Calculated properties

Compound	Symmetry	System	Theory	Electron affinity (EA) [eV]	experiment
3R-MoS2	R3m	sheet, 1 layer	DFT-LDA	4.38	MoS2 (P63/mmc): electron affinity 4 eV